Calculated properties

Q: What does PBEsol + Boltzmann transport with a constant mean free path give for NiGe2 (Cmce) (r2SCAN structure, axes c < b < a) (remark: the same calculation in r2SCAN missed its lab check)?
A: The apparent carrier density from the size of the mean Hall coefficient at 295 K is 9.64 ×10²² cm⁻³ and the Hall mobility at 295 K per nm of mean free path is 0.527 cm²/(V s).

Task: estimate the r2SCAN with HSE06 band edges + a polaron self-interaction correction result for Mg replacing Si in α-trisilicon tetranitride (Wyckoff position 6c, coordinated by 4 N at an average distance of 1.73 Å) (remark: the host's gap may be too narrow).
Answer: transition level above valence band (-1/-2) 1.90 eV and transition level below conduction band (-1/-2) 4.23 eV

Task: estimate the DFT (r2SCAN) result for a Ni substitutional in elemental tantalum (Ta) (Im-3m, cubic).
Answer: relaxation volume (216-site supercell) -7.6 Å³, distance from the defect atom to the nearest Ta atom 2.82 Å and Bader charge of the Ni defect atom -0.93 e

Task: estimate the rev-vdW-DF2 result for CHCC/Ti5Si3(0001) with mixed Si/Ti termination (remark: the program warned about an electronic state).
Answer: net Bader charge on the adsorbate -2.72 e, work function change on adsorption (one adsorbate per 1.44 nm²) -0.02 eV and highest harmonic wavenumber of the adsorbate 3008 cm-1